Calculated properties

r²SCAN+rVV10 run on Sc/V co-doped tetragonal Hf0.5Zr0.5O2 (P42/nmc) with 9.38% Sc and 9.38% V on the cation sites, zero external stress, random alloy modelled by one Hf13Zr13Sc3V3O64 SQS (remark: not checked against measurements; the tetragonal cell is distorted, and is tetragonal only on average) finished: Hill bulk modulus = 180 GPa, Hill shear modulus = 37 GPa
GGA-PBEsol run on Hf0.5Zr0.5O2 (polar orthorhombic, Pca2_1) co-doped with Al on 6.25% and Ti on 3.12% of cation sites, with charge-compensating vacancies on 1.56% of the O sublattice, zero external stress, random alloy modelled by one Zr15Hf14Al2TiO63 SQS (remark: not checked against measurements; uncertain, as one strain is very soft) finished: Hill bulk modulus = 198 GPa, Hill shear modulus = 87 GPa
DFT-LDA run on vacancy-compensated, anion-doped Pca2₁ Hf0.5Zr0.5O2 with C on 3.12% of anion sites and 3.12% of O sites empty, zero external stress, random alloy modelled by one Hf16Zr16C2O60 SQS (remark: not checked against measurements) finished: Hill bulk modulus = 232 GPa, Hill shear modulus = 101 GPa
GGA-PBEsol run on polar orthorhombic (Pca21) ZrO2 with C on 1.56% of the anion sites and compensating vacancies on 1.56% of the O sites, stress-free, Zr32CO62 cell (remark: not checked against measurements) finished: Hill bulk modulus = 211 GPa, Hill shear modulus = 96 GPa
r²SCAN+rVV10 run on t-phase (P42/nmc) HfO2 with Al and Gd dopants on 6.25% and 6.25% of the cation sites and compensating vacancies on 3.12% of the O sublattice, zero external stress, random alloy modelled by one Hf28Al2Gd2O62 SQS (remark: not checked against measurements; the tetragonal cell is distorted, and is tetragonal only on average) finished: Hill bulk modulus = 218 GPa, Hill shear modulus = 79 GPa
r²SCAN run on Sr-doped, O-deficient Pca2_1 Hf0.5Zr0.5O2 with Sr on 3.12% of cation sites and O vacancies on 1.56% (charge-compensating) plus 1.56% (uncompensated) of the O sites, zero external stress, random alloy modelled by one Zr16Hf15SrO62 SQS (remark: not checked against measurements) finished: Hill bulk modulus = 204 GPa, Hill shear modulus = 100 GPa
r²SCAN+rVV10 run on Mg/Nb co-doped tetragonal Hf0.5Zr0.5O2 (P42/nmc) with 6.25% Mg and 12.5% Nb on the cation sites, zero external stress, random alloy modelled by one Hf13Zr13Nb4Mg2O64 SQS (remark: not checked against measurements; the tetragonal cell is distorted, and is tetragonal only on average) finished: Hill bulk modulus = 179 GPa, Hill shear modulus = 46 GPa
r²SCAN+rVV10 run on Si/Ce co-doped tetragonal HfO2 (P42/nmc) with 3.12% Si and 3.12% Ce on the cation sites, zero external stress, random alloy modelled by one Hf30SiCeO64 SQS (remark: not checked against measurements; the tetragonal cell is distorted, and is tetragonal only on average) finished: Hill bulk modulus = 202 GPa, Hill shear modulus = 74 GPa
r²SCAN+rVV10 run on t-phase (P42/nmc) Hf0.5Zr0.5O2 with Ga and Sc dopants on 3.12% and 3.12% of the cation sites and compensating vacancies on 1.56% of the O sublattice, zero external stress, random alloy modelled by one Hf15Zr15GaScO63 SQS (remark: not checked against measurements; the tetragonal cell is distorted, and is tetragonal only on average) finished: Hill bulk modulus = 188 GPa, Hill shear modulus = 56 GPa
r²SCAN+rVV10 run on Y/Mo co-doped tetragonal Hf0.5Zr0.5O2 (P42/nmc) with 12.5% Y and 6.25% Mo on the cation sites, zero external stress, random alloy modelled by one Hf13Zr13Y4Mo2O64 SQS (remark: not checked against measurements; the tetragonal cell is distorted, and is tetragonal only on average) finished: Hill bulk modulus = 194 GPa, Hill shear modulus = 63 GPa
r²SCAN+rVV10 run on polar orthorhombic (Pca21) Hf0.75Zr0.25O2 with Ga on 12.5% of the cation sites and compensating vacancies on 3.12% of the O sites, zero external stress, random alloy modelled by one Hf21Zr7Ga4O62 SQS (remark: not checked against measurements) finished: Hill bulk modulus = 193 GPa, Hill shear modulus = 88 GPa
r²SCAN+rVV10 run on vacancy-compensated P42/nmc HfO2 with 6.25 cation% La and 1.56% of the O sites empty (dopants filling adjacent cation layers in sequence, layer normal along c of the polar phase), no external stress, supercell composition Hf30La2O63 (remark: not checked against measurements; the tetragonal cell is distorted, and is tetragonal only on average) finished: Hill bulk modulus = 221 GPa, Hill shear modulus = 91 GPa